DFT results

compound & symmetry & functional & formation energy [eV atom⁻¹] \\
\hline
SiAs₂Te₄ & R3̄m & r2SCAN+rVV10 & 0.07 \\
NbMoO₄ & Cmmm & r2SCAN+U & -2.58 \\
FeNbF₆ & P1̄ & r2SCAN+U & -2.99 \\
Ba₄SrAu₂O₈ & I4/mmm & DFT (r2SCAN) & -2.10 \\
NaCd₄P₃ & R3̄m & DFT (r2SCAN) & -0.27 \\
Ag₆ZrF₁₂ & R3̄ & DFT (r2SCAN) & -1.96 \\
BaRhTeO6 & P312 & DFT (r2SCAN) & -1.61 \\
Chevrel-phase CuMo₃S₄ & P1̄ & DFT (r2SCAN) & -0.71 \\